r2SCAN+rVV10//rev-vdW-DF2 predicts that the reaction Ru(Me-amd)2* → Ru(Me-amd)* + Me-amd* on Ru(10-15) (Me-amd: N,N'-dimethylacetamidinate) (remark: the same calculation in rev-vdW-DF2 missed its lab check; the barrier may be too low, as DFT didn't follow the whole path; the barrier may be far too high, as the path may not begin at the reactant's lowest pose) has an activation barrier from the adsorbed reactant of 0.28 eV.
RPBE//rev-vdW-DF2 gives the SiCl(a) → Cl(a) + Si(a) dissociation step on the Mo(321) facet (remark: the saddle is mainly another motion than the bond's breaking) an activation barrier from the adsorbed reactant of 0.03 eV.